low-density a-SiO2, one HF molecule, at one cell's lowest site, centred 2.63 Å from the nearest atom of the undisturbed glass, closest contact H to O 1.71 Å, at rest by r²SCAN+rVV10 (remark: the glass is a bond-switching model) → harmonic wavenumber of the guest with the glass held still (highest mode) 3650 cm-1, harmonic wavenumber of the guest with the glass held still (2nd highest mode) 700 cm-1, harmonic wavenumber of the guest with the glass held still (3rd highest mode) 600 cm-1, harmonic wavenumber of the guest with the glass held still (4th highest mode) 170 cm-1, harmonic wavenumber of the guest with the glass held still (5th highest mode) 60 cm-1, harmonic wavenumber of the guest with the glass held still (6th highest mode) 40 cm-1